DFT results

[rev-vdW-DF2] Ga1 Ir1 Zr4 in I422, neutral Zr vacancy (VZr), calculated in a cell of 24 atoms: density of states N(E) averaged over approximately E_F ± 0.4 eV = 1.092 states/eV per atom
[MS1] Hg2 Se1 Te2 Zn1 in Cm, (010) face, 8.8 Å thick: CBM depth below vacuum = 4.21 eV
[r2SCAN+SOC] Au1 La3 Zn2 in P4/mmm, (110) face, 10.5 Å thick: density of states N(E) averaged over approximately E_F ± 0.2 eV = 0.795 states/eV per atom
[optPBE-vdW] Se8 Ta1 Zr3, neutral Zr vacancy (VZr) (site 2 of 2) in a sheet, 36-atom simulation cell, with respect to the elemental phases (remark: doubtful: it includes the strain energy of another functional's geometry): defect formation energy = 5.57 eV
[DFT (PBEsol)] Au1 Sn4, (010)-oriented film, approximately 12 Å thick, with In on the outermost Sn sites (remark: doubtful): density of states N(E) averaged over approximately E_F ± 0.2 eV = 0.470 states/eV per atom
[PET-OMat-S+D3(BJ) (machine-learned potential)] C2 Li1 N2 Na1 in Pmc2_1 (remark: doubtful: it relaxed to a cell whose proportions differ from the given one's by over 8%): highest Γ-point phonon frequency of the simulation cell = 2147 cm⁻¹, alloy formation enthalpy from the Pnma parent compounds LiCN and NaCN = 7.291 meV/atom
[BEEF-vdW] Ag1 Cu2 Pt1 in R-3m, (11-20) face, 4.1 Å thick: density of states N(E) averaged over approximately E_F ± 0.2 eV = 0.718 states/eV per atom
[PET-OMat-S (machine-learned potential)] As1 Ga2 In2 P3 in Amm2, Ti replacing In (TiIn), on 1 of 8 sublattice sites: energy of substitution = -0.18 eV
[OFR2] P3 Y2 Zr1 in I4/mmm (remark: doubtful: the average over energy may be far from the value at the Fermi level itself, and can even change the other way): density of states N(E) averaged over approximately E_F ± 0.4 eV = 0.289 states/eV per atom
[PBEsol+DMFT] Nb2MoCo in Fm-3m, Ti substituting for Nb, 1 in 16: largest screened d-shell local moment in the paramagnetic phase = 0.625 μ_B, maximum instantaneous local moment of a d shell = 1.733 μ_B
[BLYP] Sr4PSe2 in P21/m, C substituting for P, 1 in 4 (remark: doubtful: it includes the strain energy of another functional's geometry): energy of substitution = 3.65 eV
[HSE06 hybrid DFT] Cd2 Sn1 Te5 Zn2 in Cm, neutral Te vacancy (VTe) (next to 2 Zn), calculated in a cell of 30 atoms: mean outward displacement of first-shell atoms from the defect site = -0.059 angstrom, largest atomic shift in the host crystal = 2.707 angstrom
[r2SCAN meta-GGA] Ag2 Ge1 Rb2 S4 in C2/c, Na replacing Ag (NaAg) (site 1 of 2), on 1 of 8 sublattice sites: energy of substitution = -1.57 eV
[r2SCAN meta-GGA] O4 P1 Tl3 in P6_3, Ge replacing P (GeP), on 1 of 4 sublattice sites: a-axis length = 8.529 angstrom, unit-cell edge length c = 5.042 angstrom, average distance from the dopant site to its 4 nearest neighbors = 1.761 angstrom, ΔV/V (per-atom volumes) = -0.861 %
[DFT (PBEsol)] Ba1 Ca1 Sr4 in P4/mmm: atomic volume = 50.5 A^3/atom
[HSE06 hybrid DFT] F3 Fr1 Sr1 in Pm-3m, neutral Sr vacancy (VSr), 35-atom simulation cell, with respect to the elemental phases (remark: doubtful: it includes the strain energy of another functional's geometry): defect formation energy = 15.44 eV